When the Hf_Al-N_O associate in rhombohedral AlLaO3 (lowest-energy configuration for each charge state) is calculated with DD-r²SCAN (remark: rough, as the host's stress is far from linear; not checked against measurements), the relaxation volume ΔV_rel of the +2 charge state, Fermi energy at the valence band edge is 19.1 Å3, the V_rel (q = +2, EF = CBM) is 16.4 Å3, the formation energy shift per percent of tensile biaxial (001) strain, q = +2, at EF = EV is -484 meV/%, the strain sensitivity of the defect formation energy under [100] uniaxial tensile stress, signed minimum over orientations (q = +2, Fermi level at VBM) is -164 meV/% and the maximum strain derivative of the defect formation energy over orientations, uniaxial tension along [100], charge state +2, Fermi level at the VBM is -64 meV/%.

We ran HSE on S on O's site next to Ta on Hf's site in monoclinic HfO2 (P21/c) (in its lowest form at each charge) (remark: not checked against measurements) and found that its relaxation volume in charge state 0 is 2.7 Å3.

When the C_Si-N_O associate in α-quartz SiO2 (lowest-energy configuration for each charge state) is calculated with r²SCAN (remark: not checked against measurements), the relaxation volume ΔV_rel of the -1 charge state, Fermi energy at the valence band edge is -21.3 Å3, the V_rel (q = -1, EF = CBM) is -36.2 Å3, the formation energy shift per percent of tensile biaxial (001) strain, q = -1, at EF = EV is 77 meV/%, the strain sensitivity of the defect formation energy under [100] uniaxial tensile stress, signed minimum over orientations (q = -1, Fermi level at VBM) is 5 meV/% and the maximum strain derivative of the defect formation energy over orientations, uniaxial tension along [100], charge state -1, Fermi level at the VBM is 48 meV/%.

When the C_O-Hf_Ga associate in β-Ga2O3 (#12) (lowest-energy configuration for each charge state) is calculated with HSE (remark: the pair may not be bound; not checked against measurements), the relaxation volume ΔV_rel of the +1 charge state, Fermi energy at the valence band edge is 11.8 Å3, the V_rel (q = +1, EF = CBM) is 19.2 Å3, the formation energy shift per percent of tensile biaxial (001) strain, q = +1, at EF = EV is -364 meV/% and the first derivative of the defect formation energy with respect to tensile strain, [100] uniaxial stress, q = +1, Fermi level pinned at the top of the valence band is -137 meV/%.

We ran r²SCAN on the Hf_Al-Mg_Al associate in alpha-Al2O3 (lowest-energy configuration for each charge state) (remark: not checked against measurements) and found that its relaxation volume in charge state 0 is 14.0 Å3, its formation energy sensitivity to equibiaxial tensile strain in the (001) plane for the defect with charge 0, ∂E_form/∂ε is -373 meV/%, its strain derivative of the defect formation energy for uniaxial stress along [100] (tensile strain positive), charge state 0, minimum over defect orientations is -140 meV/% and its strain derivative of the defect formation energy for uniaxial stress along [100] (tensile strain positive), charge state 0, maximum over defect orientations is -124 meV/%.

We ran HSE on the S_Si-Vac_Si associate in diamond cubic Si (lowest-energy configuration for each charge state) (remark: the spin is unsure) and found that its relaxation volume in charge state 0 is -23.3 Å3, its lower bound over defect orientations of the formation energy change per unit tensile biaxial strain in the (001) plane, defect charge 0 is 85 meV/%, its upper bound over defect orientations of the formation energy change per unit tensile biaxial strain in the (001) plane, defect charge 0 is 226 meV/%, its strain derivative of the defect formation energy for uniaxial stress along [110] (tensile strain positive), charge state 0, minimum over defect orientations is 4 meV/% and its strain derivative of the defect formation energy for uniaxial stress along [110] (tensile strain positive), charge state 0, maximum over defect orientations is 207 meV/%.

When Ir on Ga's site in zinc-blende GaP (F-43m) (in its lowest form at each charge) is calculated with r²SCAN (remark: the spin is unsure; not checked against measurements), the relaxation volume in charge state 0 is -4.7 Å3, the lower bound over defect orientations of the formation energy change per unit tensile biaxial strain in the (001) plane, defect charge 0 is -49 meV/%, the upper bound over defect orientations of the formation energy change per unit tensile biaxial strain in the (001) plane, defect charge 0 is 69 meV/%, the strain derivative of the defect formation energy for uniaxial stress along [110] (tensile strain positive), charge state 0, minimum over defect orientations is -91 meV/% and the strain derivative of the defect formation energy for uniaxial stress along [110] (tensile strain positive), charge state 0, maximum over defect orientations is 43 meV/%.

When Ca on Al's site next to O on N's site in wurtzite AlN (P63mc) (in its lowest form at each charge) is calculated with r²SCAN (remark: not checked against measurements), the relaxation volume in charge state 0 is 10.3 Å3, the formation energy sensitivity to equibiaxial tensile strain in the (001) plane for the defect with charge 0, ∂E_form/∂ε is -260 meV/%, the strain derivative of the defect formation energy for uniaxial stress along [100] (tensile strain positive), charge state 0, minimum over defect orientations is -105 meV/% and the strain derivative of the defect formation energy for uniaxial stress along [100] (tensile strain positive), charge state 0, maximum over defect orientations is -69 meV/%.